Simulation summary

We ran HSE06 on ZrTaC in P31m (fixed TaNbC cell) and found that its calculated bandgap is 0.0 eV.